rev-vdW-DF2 predicts that H$_2$ dissociation (H$_2$* → 2 H*) on Ru(10$\bar{1}$5) with 2.4 preadsorbed Cp ligands per nm² (slab area 1.69 × 10⁻¹⁴ cm² per cell) (remark: this method missed its lab check on clean surfaces' barriers; the search may have missed a lower arrangement of the layer; the clean surface's cell may differ in width) has an energy of the transition state less that on the clean surface, both relative to the gas of -0.03 eV.
RPBE//rev-vdW-DF2 predicts that the reaction MoH2Cp2* → MoH2(cyclo[CCHCHCHCH])(Cp)* + H* on Mo(110) precovered with 4.6 H per nm² (slab area 1.75 × 10⁻¹⁴ cm² per cell) (remark: the clean surface's value is doubtful) has an energy of the transition state less that on the clean surface, both relative to the gas of 0.14 eV.
rev-vdW-DF2 predicts that the reaction Cu(acac)2* → Cu(acac)* + acac* on Al-terminated θ-CuAl2(001) precovered with 3.8 CH3 per nm² (1.83 nm² cell, acac: acetylacetonate) (remark: this method missed its lab check on clean surfaces' barriers; the barrier may be far too high, as the path may not begin at the reactant's lowest pose; the surface itself rearranges; the layer rearranges into a higher form than its reference, and a lower one may exist; the search may have missed a lower arrangement of the layer; an earlier saddle may be higher; the clean surface's value is doubtful; it binds differently on the clean surface) has an energy of the transition state less that on the clean surface, both relative to the gas of 0.19 eV.
optB88-vdW//rev-vdW-DF2 gives the reaction Ir(MeCp)(chd)* → Ir(cyclo[C(CH2)CHCHCHCH])(chd)* + H* on Ir(111) precovered with 7.4 O per nm² (1.61 nm² cell, chd: 1,3-cyclohexadiene) (remark: the same calculation in rev-vdW-DF2 missed its lab check on clean surfaces' barriers; the barrier may be too high, as the path starts above the reactants' lowest state) an energy of the transition state less that on the clean surface, both relative to the gas of 0.56 eV.
r2SCAN+rVV10//rev-vdW-DF2 predicts that the reaction Rh(acac)3* + H* → Rh(acac)2* + Hacac* on Rh(111) precovered with 7.6 H per nm² (1.57 nm² cell, Hacac: acetylacetone (enol), acac: acetylacetonate) (remark: the same calculation in rev-vdW-DF2 missed its lab check on clean surfaces' barriers; the barrier may be too high, as the path starts above the reactants' lowest state; the energy of spin polarization is rev-vdW-DF2's; DFT didn't follow the whole path; the slab's lower magnetic state isn't used; the clean surface's cell may differ in width; the clean surface's value is doubtful) has an energy of the transition state less that on the clean surface, both relative to the gas of 0.98 eV.
r2SCAN+rVV10//rev-vdW-DF2 gives the reaction SiH3Cl* → SiH3* + Cl* on Si-terminated tetragonal MoSi2(112) precovered with 16.9 Si per nm² (1.24 nm² cell) (remark: the same calculation in rev-vdW-DF2 missed its lab check on clean surfaces' barriers; the layer has a lower arrangement that the search missed; the surface itself rearranges; counts from the reactant's rearranged layer; it binds differently on the clean surface) an energy of the transition state less that on the clean surface, both relative to the gas of 0.20 eV.